DFT results

AsTeO5 [C2/c] | r²SCAN | energy of formation: -1.02 eV per atom
RbTlPdBr4 [Pmmm] | r2SCAN+rVV10 | energy of formation: -1.02 eV per atom
MgHfAuIn [P4mm] | r²SCAN | energy of formation: -0.38 eV per atom
intermetallic CaMg4Zn2 [Cmmm, orthorhombic] | r²SCAN | energy of formation: -0.13 eV per atom
NaMgNpCl6 (sodium magnesium neptunium chloride) [P-31c, trigonal] | r2SCAN+rVV10 | energy of formation: -2.28 eV per atom
intermetallic VWCrRh9 [R3m, rhombohedral] | r²SCAN | energy of formation: -0.27 eV per atom
BiVO4 (bismuth vanadium oxide) [C2/c, monoclinic] | r²SCAN | energy of formation: -2.04 eV per atom
Na3(SeO4)F [P-43m, cubic] | r²SCAN | energy of formation: -1.78 eV per atom
Fe2P3Se [Pm] | r²SCAN | energy of formation: -0.34 eV per atom
Mg2Pd2Si (magnesium palladium silicide) [C2/c, monoclinic] | r²SCAN | energy of formation: -0.61 eV per atom
Sc6Bi2As (scandium bismuth arsenide) [P-62m, hexagonal] | r²SCAN | energy of formation: -0.79 eV per atom
MnTi5N6 (manganese titanium nitride) [C2/m, monoclinic] | r²SCAN | energy of formation: -1.70 eV per atom
intermetallic Ti5Mn4Co [P4/mmm, tetragonal] | r²SCAN | energy of formation: -0.18 eV per atom
CdBrCl [R3m] | r2SCAN+rVV10 | energy of formation: -1.23 eV per atom
BaFePuO6 [P-31c] | r2SCAN+U | energy of formation: -2.48 eV per atom
CeErS3 (cerium erbium sulfide) [P21/m, monoclinic] | r²SCAN | energy of formation: -2.42 eV per atom
intermetallic CaNi2In2 [C2/m, monoclinic] | r²SCAN | energy of formation: -0.29 eV per atom
Pb2CdUS6 (lead cadmium uranium sulfide) [R3, rhombohedral] | r2SCAN+rVV10 | energy of formation: -0.90 eV per atom
Y2FeB (yttrium iron boride) [R3m, rhombohedral] | r2SCAN+rVV10 | energy of formation: -0.13 eV per atom
LiMnSb (lithium manganese antimonide) [P4/nmm, tetragonal] | r²SCAN | energy of formation: -0.50 eV per atom
intermetallic Ca2NiPtSn4 [Amm2, orthorhombic] | r²SCAN | energy of formation: -0.62 eV per atom
C20H20Cl4I2N4 [P-1, triclinic] | r2SCAN+rVV10 | energy of formation: -0.04 eV per atom
K2MnBr2Cl2 [Immm, orthorhombic] | r2SCAN+U+rVV10 | energy of formation: -1.81 eV per atom
La4Pd2N (lanthanum palladium nitride) [C2/m, monoclinic] | r²SCAN | energy of formation: -0.89 eV per atom